| Crystal | Symmetry | Theory | Compression modulus [GPa] |
|---|---|---|---|
| half-Heusler LiMgSb | - | PET-OMAD-S (machine-learned potential) | 37 |
| In2Au4PBi | #139 | r2SCAN | 83 |
| K2Pd3Te4 | #69 | PET-OMAD-S (machine-learned potential) | 21 |
| VPd2Ag | #123 | PBEsol | 178 |
| Ru3RhSn8 | #89 | PBEsol | 134 |
| SnTiSe2Te2 | #10 | r2SCAN+rVV10 | 32 |
| Sr5CaSn2O2 | I4/mmm | LDA | 56 |
| FeCo3Cu2 | #10 | PBEsol | 202 |
| Ti4Te3Se | #5 | PET-OMat-S (machine-learned potential) | 95 |
| V4MgC2Sb | #187 | PBEsol | 120 |
| LaYIr2B2N2 | P4mm | PET-OMat-S (machine-learned potential) | 197 |
| LiSrP | #129 | LDA | 53 |